hexagonal WC (#187); LDA; DOS near E_F (about ±0.2 eV): 0.149 states/eV per atom
CuNa₂AsS₄ (#121); HISS; effective mass of electrons: 0.58 m0